{"formula": "TaON(100) with a ZnSiN₂(010) overlayer", "xc": "r2SCAN+rVV10 with HSE06 band edges", "VBM of ZnSiN₂ relative to TaON [eV]": -0.349, "CBM of ZnSiN₂ relative to TaON [eV]": 1.45}
{"formula": "F-43m ZnSe(110) on Fm-3m K2Se(110), fit 2", "xc": "r2SCAN+rVV10 with HSE06 band edges", "VBM of ZnSe relative to K₂Se [eV]": 0.730, "CBM of ZnSe relative to K₂Se [eV]": 0.111}
{"formula": "Li₃P(101̄0) with a BaF₂(111) overlayer", "xc": "r2SCAN+rVV10 with HSE06 band edges", "VBM of BaF₂ relative to Li₃P [eV]": -5.79, "CBM of BaF₂ relative to Li₃P [eV]": 1.76}
{"formula": "monoclinic BiVO₄(010) with a Cs₂PbCl₆(100) overlayer", "xc": "r2SCAN+rVV10 with HSE06 band edges", "VBM of Cs₂PbCl₆ relative to BiVO₄ [eV]": 0.207, "CBM of Cs₂PbCl₆ relative to BiVO₄ [eV]": -0.509}